C7H17Br2MnNO4 (P21); r²SCAN+rVV10; [101] hole mass: 49 mₑ
Ni3Rb8O8 (#12); r²SCAN+U; hole eff. mass (b direction): 7.1 mₑ
NpAcBaO6 (#163); r2SCAN meta-GGA; in-plane (ab) hole effective mass: 2.4 mₑ; hole mass parallel to the c-axis: 2.0 mₑ
CsRbAt2O6 (Pm); r2SCAN meta-GGA; hole band mass in a direction inclined at 3° to [001]: 0.38 mₑ; mh* (3° from a*): 0.45 mₑ; hole eff. mass (b direction): 0.54 mₑ
Na2CsPSe4 (#121); r²SCAN+rVV10; in-plane (ab) hole effective mass: 2.2 mₑ; hole mass parallel to the c-axis: 2.0 mₑ
CrSn2F6 (P-1); r²SCAN+U+rVV10; effective hole mass along a direction 3 degrees from the crystallographic b axis: 11 mₑ
FeRb2P2O6 (#12); r²SCAN+U; hole eff. mass (b direction): 4.0 mₑ
C14H18N2O5Zn (C2/c); r²SCAN+rVV10; hole mass parallel to the c-axis: 1.0 mₑ
RbFeCl3 (C2/c); r²SCAN+U; hole eff. mass (b direction): 29 mₑ
C28H40N2 (#2); r²SCAN+rVV10; hole mass 15° off the a-axis: 7.3 mₑ; hole effective mass at 15° from [01−1]: 13 mₑ; hole effective mass at 8° from [111]: 17 mₑ
MgK2SiSe4 (#121); r²SCAN+rVV10; in-plane (ab) hole effective mass: 1.1 mₑ; hole mass parallel to the c-axis: 2.3 mₑ
C20H24N2O6 (#2); r²SCAN+rVV10; hole mass 10° off the a-axis: 3.1 mₑ; effective hole mass at 13 degrees from the direction perpendicular to the a–c plane: 8.5 mₑ